First-principles data

Compound; System; Functional; Remark; C_Q (e²qQ/h) of ⁶⁷Zn [MHz]
InGaZnO4 in the amorphous phase; "Zn atom (bonded to 4 O; 3.27 Å from the defect) at an O vacancy (charge +2; the missing O was bonded to 1 In and 3 Zn; nearest metals Zn at 2.2 Å, In at 2.2 Å, Zn at 2.4 Å, Zn at 2.5 Å and Zn at 3.3 Å)"; LAK on r²SCAN geometries; "such values missed their lab check; a learned potential made the glass"; 10.3